PET-OMat-S (machine-learned potential) run on Y₂Rh₃Si (R-3m, rhombohedral) finished: lowest Γ-point phonon frequency excluding acoustic modes (imaginary reported as negative) = 74.92 cm^-1
PBEsol run on TaRu₂Co (P4/mmm, tetragonal) finished: lowest Γ-point phonon frequency excluding acoustic modes (imaginary reported as negative) = 127.6 cm^-1, phonon contribution to the basal-plane electrical resistivity at 300 K = 12.11 μΩ·cm, c-axis electron-phonon resistivity at 300 K = 12.42 μΩ·cm, λ = 0.489, 300 K electron mean free path = 5.922 nm
PET-OMat-S (machine-learned potential) run on purple plague (AuAl₂), -0.5% biaxial strain in the (111) plane finished: lowest Γ-point phonon frequency excluding acoustic modes (imaginary reported as negative) = 205.4 cm^-1
r²SCAN run on Cu₂MgGeTe₄ (I-4, tetragonal) finished: lowest Γ-point phonon frequency excluding acoustic modes (imaginary reported as negative) = 53.62 cm^-1
HSE06 run on Sc₂HfAu (P4/mmm, tetragonal), on the lattice of Sc2HfCu finished: lowest Γ-point phonon frequency excluding acoustic modes (imaginary reported as negative) = 86.88 cm^-1
PBEsol run on MgHfIrGa (F-43m) finished: lowest Γ-point phonon frequency excluding acoustic modes (imaginary reported as negative) = 137.2 cm^-1, linear birefringence (e-ray index minus o-ray index) = 0.000
r2SCAN+D3(BJ) run on Al₂HfN₂ (R-3m, rhombohedral), on the lattice of Sc2HfN2 finished: lowest Γ-point phonon frequency excluding acoustic modes (imaginary reported as negative) = 94.83 cm^-1
PET-MAD-S 1.6 (machine-learned potential) run on YScN₂ (R3m, rhombohedral) finished: lowest Γ-point phonon frequency excluding acoustic modes (imaginary reported as negative) = 70.62 cm^-1